| Crystal | Space group | Functional | net spin moment [μB/atom] |
|---|---|---|---|
| IrSnBi3Br2 | C2/m | PBE | 0.0 |
| LiPO3 | P4122 | r2SCAN | 0.0 |
| TlTcO3 | Fd-3m | PBEsol | 0.0 |
| FeHfCl6 | R-3, #148 | r2SCAN+rVV10 | 0.5 |
| KNiTl(CN)2 | P4/mmm, #123 | r2SCAN | 0.0 |
| CuTe | P-6m2, #187 | HSE06 | 0.0 |
| Al | - | PBE | 0.0 |
| LiBH4 | F-43m, #216 | r2SCAN+rVV10 | 0.0 |
| Zn3Fe9O16 | P-4m2 | r2SCAN+U | 0.0 |
| AsTe | P21/m, #11 | vdW-DF-cx | 0.0 |
| SbAsCl3F5 | P21/m, #11 | r2SCAN+D4 | 0.0 |
| NaBa2GdS4 | Fmm2, #42 | r2SCAN | 0.0 |